| Compound | Symmetry | Method | Remark | Result |
|---|---|---|---|---|
| sodium yttrium bismuth telluride (Na2YBiTe4) | P2/m | GGA-PBEsol | doubtful | effective mass of electrons 0.19 m_0 |
| Rb2MnCl4Br2 | I4/mmm | GGA-PBEsol | - | magnetic moment per atom 0.33 μ_B/atom |